Computed values

r²SCAN gives the (100) surface of PtZn3 (Pmmn) (6.5 Å film) a mean nearest-neighbour distance of 2.612 angstrom, an extent of the slab's atomic coordinates along the surface normal of 4.601 angstrom and a minimum nearest-neighbour distance of 2.573 angstrom.
r²SCAN-L gives tantalum at the chromium position (Ta_Cr) in L12 CrPt3 (Pm-3m) (1-in-8 replacement) (remark: doubtful: it includes the strain energy of another functional's geometry) a substitutional energy of -2.09 eV.
TM gives Ga substituting for Zn in YPdZn (P31m) (1 in 9) a DOS near EF (about ±0.4 eV) of 0.660 states/eV per atom.
GAM gives the (100) surface of Ti4TaN4 (I4/m) (6.6 Å film) a theoretical VBM–CBM gap of 0.00 eV.
r²SCAN predicts that GdV4Mn3O12 (Im-3) has a DOS near EF (about ±0.4 eV) of 0.350 states/eV per atom, a spin polarisation near the Fermi level of 99.75 % and a highest spin magnetic moment among all atomic sites of 6.797 Bohr magnetons.
r²SCANh gives Zn3SeTe2 (Pmm2) a theoretical widest DOS gap near the Fermi level EF of 1.981 eV and a theoretical HOMO-LUMO gap of 1.981 eV.
HSE gives bromine at the selenium position (Br_Se) in Zn7S4Se3 (R3) (1-in-6 replacement) a theoretical widest DOS gap near the Fermi level EF of 2.739 eV and a theoretical HOMO-LUMO gap of 0.000 eV.
PET-OMat-S (machine-learned potential) predicts that Sr4Ca4MgAg3 (P1) has a VRH shear modulus G of 8.46 GPa, a Young's modulus E in the Hill approximation of 22.35 GPa, a maximum phonon frequency at Γ (simulation cell) of 189.4 1/cm, a polycrystalline Poisson's ratio ν (Hill average) of 0.321, a longitudinal sound speed in the polycrystalline material of 3.154 km/s and a transverse elastic wave velocity in the polycrystal of 1.619 km/s.
r²SCAN+SOC predicts that sulfur at the tellurium position (S_Te) in Sc6CrTe2 (P-62m) (1-in-6 replacement) has a DOS near EF (about ±0.4 eV) of 0.733 states/eV per atom.
r²SCAN predicts that the (10-10) surface of CsNiI3 (P63/mmc) (20.5 Å film) (remark: not the ground state) has a VBM depth below vacuum of 4.92 eV.
mBEEF gives indium at the yttrium position (In_Y) in Y2BiO2 (I4/mmm) (1-in-10 replacement) (remark: doubtful: it includes the strain energy of another functional's geometry) a substitutional energy of 5.31 eV.
r²SCAN predicts that RhCo(101) surface (P4/mmm) (t_film = 10.5 Å) has a mean nearest-neighbour distance of 2.517 angstrom, an extent of the slab's atomic coordinates along the surface normal of 8.545 angstrom and a minimum nearest-neighbour distance of 2.460 angstrom.
r²SCAN+D3(BJ)-ATM gives lanthanum at the yttrium position (La_Y) in Mg3Y3PdGa2 (P31m) (1-in-9 replacement) a DOS near EF (about ±0.4 eV) of 0.668 states/eV per atom.
HSE predicts that gallium at the boron position (Ga_B) in HfB12 (hafnium dodecaboride) (Fm-3m) (8.33% Ga doping) has a DOS near EF (about ±0.4 eV) of 0.103 states/eV per atom.
GGA-PBEsol gives lutetium at the scandium position (Lu_Sc) (site 1 of 3) in Sc5SiS5 (C2/m) (1-in-20 replacement) a substitutional energy of 0.01 eV.
PET-OMAD-S (machine-learned potential) predicts that a neutral vanadium antisite on the aluminum site in vanadium aluminum carbide MAX phase (32-atom simulation cell, with respect to the elemental phases) has a formation energy E_f of 1.07 eV.
r²SCAN gives the (110) surface of Au2Al (Fm-3m) (12.7 Å film) a mean nearest-neighbour distance of 2.591 angstrom, an extent of the slab's atomic coordinates along the surface normal of 10.60 angstrom and a minimum nearest-neighbour distance of 2.562 angstrom.
GGA-PBEsol predicts that Al2C (P6_3/mmc) has a DOS near EF (about ±0.2 eV) of 0.063 states/eV per atom.
r²SCAN+SOC predicts that Mg2BiO4 (I4_1/amd) has a DOS near EF (about ±0.4 eV) of 0.278 states/eV per atom.
GGA-PBEsol gives Hf2Pt8AlNi5 (P1) (long dopant–dopant distance) a DOS near EF (about ±0.4 eV) of 1.005 states/eV per atom, a spin polarisation near the Fermi level of -9.14 % and a highest spin magnetic moment among all atomic sites of 0.277 Bohr magnetons.
HSE gives CuGe2P3 (Cc) a theoretical minimum direct band gap of 1.102 eV. In the lab, CuGe2P3 (E1, F-43m) shows an optical gap of 0.9 eV (powder, 300 K, diffuse reflection).
DFT-LDA gives Ba2CaAl2P4 (C2/m) (remark: doubtful: it includes the strain energy of another functional's geometry) an E_form of -1.07 eV per atom.
r²SCAN+SOC predicts that neutral carbon in an interstitial position (C_i) in Mg4IrCu (P4/mmm) (24-atom simulation cell, with respect to the elemental phases) has a formation energy E_f of 1.53 eV.
WC gives a slab model of the (0001) surface of NbAu4 (roughly 12 Å in thickness, a {111} face of the cubic parent, outermost gold substituted with silver) a DOS near EF (about ±0.2 eV) of 0.498 states/eV per atom.